DFT results

crystal; space group; system; expt.; method; remark; result
BaSb₃; C2/m; Sn replacing Sb (Sn_{Sb}) (3-fold site), site fraction 1/24; -; r2SCAN; -; "unit-cell parameter a 10.94 Å; unit-cell parameter b 8.585 Å; c-axis lattice parameter 6.596 Å; doped-site bond distance d_avg, averaged over the 3 nearest neighbours 2.893 Å; relative change in volume per atom -0.115 %"
Ti₃Ir(110) surface; Fm-3m; 8.8 Å thick; -; r2SCAN; -; "avg. NN distance r_NN 2.615 Å; geometric slab thickness excluding atomic radii 6.948 Å; shortest interatomic contact 2.523 Å"
Hf4AlC2Se; P-6m2; (11-20) surface, 5.0 Å film; -; PBEsol; -; density of electronic states g(E) within roughly 0.2 eV on either side of the Fermi level 0.640 states/eV per atom
Fe5Pt5Pd2; C2/m; -; -; PBEsol; -; shortest interatomic contact 2.593 Å
ordered WS₁.₅Te₀.₅; P2/m; ultrathin sheet, thickness 1 layer; -; HISS; -; "theoretical smallest valence-to-conduction band gap at the same k-point 2.256 eV; orientationally averaged effective hole mass (harmonic average) 0.411 m_0"
Ba₂Zn₂PBiO; P1; -; -; PBEsol; doubtful: it relaxed to a cell whose proportions differ from the given one's by over 8%; volume per atom 23.6 Å3/atom
Co₈Cu; I4/mmm; neutral Co vacancy defect (Vac_{Co}) (next to 10 Co and 2 Cu), cell size N_atoms = 27; -; PBEsol; -; "density of electronic states g(E) within roughly 0.4 eV on either side of the Fermi level 1.090 states/eV per atom; spin polarization near the Fermi level -60.10 %; total spin moment m_s of the cell 36.68 μB; largest single-site spin moment (m_max) 1.727 μB"
UAs; Fm-3m; (001) surface, 8.5 Å film; -; rVV10; -; net spin moment 1.23 μB/atom
Y₈Cu₃Au₃Zn₂; I4/mmm; -; -; r2SCAN; -; volume per atom 22.1 Å3/atom
CaNiO₃(100) surface; I4/mcm; 7.6 Å thick; -; vdW-DF2; -; net spin moment 0.12 μB/atom
Ti2VS3; P6322; -; -; PET-OMat-S (machine-learned potential); -; volume per atom 14.4 Å3/atom
HfNb6Mo2; -; (001) film, about 9 Å thick (on the ordered crystal's own axes), with Ta for the outermost Nb; -; r2SCAN; -; density of electronic states g(E) within roughly 0.2 eV on either side of the Fermi level 0.939 states/eV per atom
Fe4Ni; R-3m; -; -; BEEF-vdW; -; "density of electronic states g(E) within roughly 0.2 eV on either side of the Fermi level 1.081 states/eV per atom; spin polarization near the Fermi level -72.09 %; largest single-site spin moment (m_max) 2.609 μB"
Fe5Ir; Cmmm; -; -; r2SCAN; -; "density of electronic states g(E) within roughly 0.2 eV on either side of the Fermi level 0.518 states/eV per atom; spin polarization near the Fermi level -41.48 %; largest single-site spin moment (m_max) 2.913 μB"
Sr₃Ca₃As₄P₂; P-62m; neutral Sr vacancy defect (Vac_{Sr}), cell size N_atoms = 36; -; HLE16; doubtful: the moment doesn't fit the electron count, so bands are partly filled on this k-mesh; "total spin moment m_s of the cell 1.493 μB; largest single-site spin moment (m_max) 0.164 μB"
SrBi₂O₆; P-31m; neutral Bi vacancy defect (Vac_{Bi}), cell size N_atoms = 27; undoped SrBi2O6 (P-31m): optical gap 2.0 eV (diffuse reflectance); PBE0@PBE; -; "theoretical maximum bandgap in the neighbourhood of the Fermi energy 2.462 eV; theoretical electronic gap between occupied and empty levels 2.462 eV; total spin moment m_s of the cell 3 μB; largest single-site spin moment (m_max) 0.324 μB"